Simulation summary

According to r²SCAN, an In atom (bonded to 6 O at 2.07 to 2.65 Å) in amorphous In-Ga mixed oxide with a molar In-to-Ga ratio of 3:1 (no defects, quench #1) (remark: such values missed their lab check, which had only other elements; a learned potential made the glass) has a ¹¹⁵In NQCC (C_Q) of -223 MHz and an asymmetry parameter η of the electric field gradient tensor of 0.08.

According to r²SCAN, an In atom (bonded to 5 O; 2.33 Å from the defect) at an O vacancy holding two H (charge +2; as one H on metal and a hydroxyl; the missing O was bonded to 3 Ga; nearest metals Ga at 1.6 Å, Ga at 2.1 Å, Ga at 2.7 Å, Ga at 2.9 Å and In at 3.4 Å) in InGaZnO4 (amorphous, quench rate = 3 K/ps) (remark: such values missed their lab check, which had only other elements; a learned potential made the glass; includes a lasting rearrangement of the glass) has a ¹¹⁵In NQCC (C_Q) of 259 MHz and an asymmetry parameter η of the electric field gradient tensor of 0.85.

At the HSE06 on r2SCAN geometries level, an In atom (neighbours O at 2.06, 2.15, 2.17, 2.37 and 2.44 Å; H at 1.81 Å; nearest metal Zn at 3.13 Å; 1.81 Å from the defect) at an O vacancy holding two H (charge 0; as two H on metals; the missing O was bonded to 4 In; nearest metals In at 2.1 Å, In at 2.2 Å, In at 2.7 Å, In at 3.0 Å and In at 3.5 Å) in amorphous In-Zn mixed oxide with a molar In-to-Zn ratio of 2:1 (remark: such values missed their lab check, which had only other elements; a learned potential made the glass; the structure isn't a minimum in HSE06) shows a ¹¹⁵In NQCC (C_Q) of 396 MHz and an asymmetry parameter η of the electric field gradient tensor of 0.81.

At the LAK on r2SCAN geometries level, an In atom (bonded to 5 O at 2.08 to 2.20 Å) in amorphous mixed oxide of indium, gallium and zinc in the atomic proportions 2:1:1 (no defects, quench #6) (remark: such values missed their lab check, which had only other elements; a learned potential made the glass) shows a ¹¹⁵In NQCC (C_Q) of 73 MHz.

According to r2SCAN with semicore states, an In atom (bonded to 5 O at 2.07 to 2.28 Å) in amorphous mixed oxide of indium, gallium and zinc in the atomic proportions 10:1:1 (no defects, quench #2) (remark: such values missed their lab check, which had only other elements; a learned potential made the glass) has a ¹¹⁵In NQCC (C_Q) of 149 MHz.

According to r²SCAN, an In atom (with a share of the trapped electrons; neighbours O at 2.17, 2.21 and 2.30 Å; nearest metal In at 2.94 Å; 1.35 Å from the defect) at an O vacancy (charge 0; the missing O was bonded to 2 In and 1 Zn; nearest metals In at 1.4 Å, In at 2.1 Å, Zn at 2.2 Å, In at 3.2 Å and Zn at 3.3 Å) in amorphous mixed oxide of indium, gallium and zinc in the atomic proportions 5:1:3 (remark: such values missed their lab check, which had only other elements; a learned potential made the glass) has a ¹¹⁵In NQCC (C_Q) of 195 MHz and an asymmetry parameter η of the electric field gradient tensor of 0.59.

According to HSE06 on r2SCAN geometries, an In atom (bonded to 5 O and 1 H; to 5 O without the defect; 2.25 Å from the defect) at an O vacancy holding one H (charge +1; as H on metal; the missing O was bonded to 4 In; nearest metals In at 1.8 Å, In at 2.6 Å, In at 2.6 Å, In at 3.6 Å and In at 3.6 Å) in amorphous In2O3 (a-In2O3) (remark: such values missed their lab check, which had only other elements; a learned potential made the glass; includes a lasting rearrangement of the glass) has a ¹¹⁵In NQCC (C_Q) of -346 MHz.